r2SCAN gives orthorhombic Co2Si4Y (Pnma) an Y 4d contribution to N(E_F) in states per eV per Y atom of 0.26, a Co 3d contribution to N(E_F) in states per eV per Co atom of 0.31 and a Si 3p contribution to N(E_F) in states per eV per Si atom of 0.14. r2SCAN gives monoclinic Ga2PdY2 (C2/m) a CIE 1976 lightness of 76, a CIELAB red-green coordinate a* of 1, a CIELAB b* of 12 and a C*_ab of 12. r2SCAN+rVV10 shifted to the HSE06 gap predicts that monoclinic C15H14N2O4 (C2/c) has a direct absorption onset at α = 1 μm⁻¹ of 4.88 eV, a calculated absorption onset relative to the band gap of 0.21 eV, a direct absorption onset at α = 10 μm⁻¹ of 5.23 eV, a direct optical absorption coefficient α at λ = 589 nm of 0.00 per μm and a photovoltaic efficiency limit of a 0.5 μm film from direct optical transitions of 0.0 %. r2SCAN+U predicts that tetragonal Ag2F6Mn (P4_2/mnm) has a valence-band hole effective mass within the ab plane of 9.1 m0 and a hole eff. mass (c direction) of 15 m0. HSE06 gives orthorhombic GeSe2Th3 (Immm) a calculated E_gap of 0.00 eV. r2SCAN shifted to the HSE06 gap+SOC predicts that orthorhombic Bi2GaO7Ta (Imma) has a n (E ∥ a, λ = 589 nm) of 2.67, a refractive index n_b at 589 nm of 2.54 and a real part of the refractive index for E ∥ c at 589 nm of 2.61. r2SCAN gives monoclinic F2LiO2Ta (P2_1/c) a b-axis electron effective mass of 3.6 m0, an electron effective mass along the c axis of 5.7 m0 and an effective mass of electrons normal to the (100) plane of 30 m0. r2SCAN gives β-calcium tetrahydroborate (P4_2/m) a calcium electric field gradient (V_zz) of 1.72 ×10²¹ V/m², an EFG asymmetry parameter η at the Ca site of 0.86, a magnitude of C_Q(Ca) of 1.69 MHz, a highest NQR transition frequency for Ca of 0.334 MHz, a boron electric field gradient (V_zz) of -0.149 ×10²¹ V/m² and an EFG asymmetry parameter η at the B site of 0.17. r2SCAN+rVV10 gives Fr3TcO4 (Pmn21) a technetium electric field gradient (V_zz) of 1.13 ×10²¹ V/m², an EFG asymmetry parameter η at the Tc site of 0.01, a magnitude of C_Q(Tc) of 3.52 MHz and a highest NQR transition frequency for Tc of 0.586 MHz. r2SCAN predicts that hexagonal B2LaRu3 (P6/mmm) has an average atomic basin volume of lanthanum from Bader analysis of 18.3 Å3, an average atomic basin volume of ruthenium from Bader analysis of 15.6 Å3 and an average atomic basin volume of boron from Bader analysis of 8.2 Å3. r2SCAN predicts that monoclinic BiGe2LiO6 (C2/c) has a density of states effective mass for electrons of 1.5 m0, a conduction band effective density of states N_c at 300 K of 4.8e+19 cm^-3, a splitting between the lowest and second-lowest conduction bands of 0.77 eV, a hole effective mass of 6.0 m0, a density-of-states mass m_d* for holes of 9.7 m0 and a valence-band effective DOS at 300 K of 7.6e+20 cm^-3. r2SCAN gives tetragonal CrMoNb6 (I4/mmm) a μ_0M_s of 0.096 T and a spin polarization at the Fermi level of -24 %. r2SCAN predicts that trigonal As2Cu2LiLu (P-3m1) has an EFG asymmetry parameter η at the Cu site of 0.00, a magnitude of C_Q(Cu) of 14.1 MHz, a highest NQR transition frequency for Cu of 7.05 MHz, an arsenic electric field gradient (V_zz) of -0.75 ×10²¹ V/m², an EFG asymmetry parameter η at the As site of 0.00 and a magnitude of C_Q(As) of 5.62 MHz. r2SCAN gives monoclinic AsO4Pd (Cm) a V/N of 11.0 A^3/atom. r2SCAN predicts that La4Cu3Al (Pmm2) has a heat of formation of -0.18 eV atom⁻¹. r2SCAN+U+rVV10 gives triclinic MnC4H4O4·4H2O (P-1) a bulk modulus B of 36 GPa. r2SCAN gives tetragonal AmNaO2 (I4_1/amd) an average atomic basin volume of sodium from Bader analysis of 8.5 Å3, an average atomic basin volume of americium from Bader analysis of 18.4 Å3 and an average atomic basin volume of oxygen from Bader analysis of 16.1 Å3. r2SCAN gives monoclinic Mn3Sc2Si (C2) a density of electronic states at ε_F of 0.77 per eV per atom. r2SCAN+rVV10 predicts that rhombohedral Sb5Sn4Zn (R3m) has an electron occupation of the 3d subshell per zinc atom of 10, a centroid of the occupied Zn 3d PDOS (E_F = 0) of -7.41 eV, an electron occupation of the 5s subshell per tin atom of 1.6, a centroid of the occupied Sn 5s PDOS (E_F = 0) of -7.51 eV, an electron occupation of the 5p subshell per tin atom of 2.4 and a centroid of the occupied Sn 5p PDOS (E_F = 0) of -3.49 eV. r2SCAN predicts that CdTaO3F (P21/m) has a distance to the convex hull of 24 meV per atom, an E_coh per atom of 5.73 eV atom⁻¹, a mass per unit volume of 7.23 g/cm3 and a DFT+SOC formation energy of -2.658 eV atom⁻¹. r2SCAN+rVV10 predicts that Na2LiGaSb2 (Ibam) has a minimum gallium–antimony bond distance d_min of 2.72 Å, a minimum lithium–antimony bond distance d_min of 2.84 Å and a minimum sodium–antimony bond distance d_min of 3.17 Å. r2SCAN predicts that tetragonal AlMnPdRh (I-4m2) has a manganese electric field gradient (V_zz) of -0.77 ×10²¹ V/m², an EFG asymmetry parameter η at the Mn site of 0.00, a magnitude of C_Q(Mn) of 6.16 MHz, a highest NQR transition frequency for Mn of 1.85 MHz, a rhodium electric field gradient (V_zz) of 3.93 ×10²¹ V/m² and an EFG asymmetry parameter η at the Rh site of 0.00. r2SCAN gives Sr2RuRhGe2 (P-4m2) a real permittivity ε′ at 633 nm of 0.43 and an imaginary part of the dielectric function at 633 nm of 14. r2SCAN+rVV10 predicts that Ba6Pt2PI3 (C2/m) has a mean atoms-in-molecules (AIM) charge on Ba of 1.29 e, a mean atoms-in-molecules (AIM) charge on Pt of -1.67 e, a mean atoms-in-molecules (AIM) charge on P of -1.86 e and a mean atoms-in-molecules (AIM) charge on I of -0.84 e. r2SCAN predicts that orthorhombic Al4BaS7 (Pmn2_1) has a K/μ of 1.69, a longitudinal wave speed c_L of 4.72 km s⁻¹, a v_t of 2.71 km s⁻¹, a v_m of 3.01 km s⁻¹, a Debye temperature of 315 K and a κ_L,min of 0.70 W m⁻¹ K⁻¹. r2SCAN gives tetragonal AgMnZr6 (I4/mmm) a manganese electric field gradient (V_zz) of 1.52 ×10²¹ V/m², an EFG asymmetry parameter η at the Mn site of 0.03, a magnitude of C_Q(Mn) of 12.2 MHz, a highest NQR transition frequency for Mn of 3.65 MHz, a silver electric field gradient (V_zz) of -3.91 ×10²¹ V/m² and an EFG asymmetry parameter η at the Ag site of 0.01. r2SCAN+rVV10 predicts that monoclinic Ac4Bi2N2S (C2/m) has a magnitude of C_Q(N) of 0.759 MHz, a highest NQR transition frequency for N of 0.693 MHz, a sulfur electric field gradient (V_zz) of -0.98 ×10²¹ V/m², an EFG asymmetry parameter η at the S site of 0.28, a magnitude of C_Q(S) of 1.64 MHz and a highest NQR transition frequency for S of 0.829 MHz. r2SCAN predicts that monoclinic Ir3PdSi4 (Pm) has an electron occupation of the 5d subshell per iridium atom of 8.1, a centroid of the occupied Ir 5d PDOS (E_F = 0) of -3.50 eV, an electron occupation of the 4d subshell per palladium atom of 9.2, a centroid of the occupied Pd 4d PDOS (E_F = 0) of -4.20 eV, an electron occupation of the 3p subshell per silicon atom of 2.7 and a centroid of the occupied Si 3p PDOS (E_F = 0) of -4.53 eV. r2SCAN predicts that hexagonal Ba4NaO12Ru3 (P6_3mc) has an E(VB) − E(VB−1) in the spin channel of the valence-band maximum of 0.00 eV. r2SCAN gives monoclinic potassium tetrachromate (Pc) an electron effective mass along the c axis of 9.7 m0 and a b-axis electron effective mass of 12 m0. r2SCAN predicts that cubic AlPtRhSc (F-43m) has a density of electronic states at ε_F of 0.69 per eV per atom. r2SCAN gives hexagonal plutonium diboride (P6/mmm) an interband contribution to ε_2 at 0.5 eV of 66, an interband contribution to ε_2 at 0.75 eV of 46, an interband contribution to ε_2 at 1 eV of 37, an interband contribution to ε_2 at 1.25 eV of 28, an interband contribution to ε_2 at 1.5 eV of 28 and an interband contribution to ε_2 at 2 eV of 21.